Computed values

Calculations on SnGeCl2F4 (Cm) with optB86b-vdW yield a total magnetic moment per atom of 0.0 μB/atom.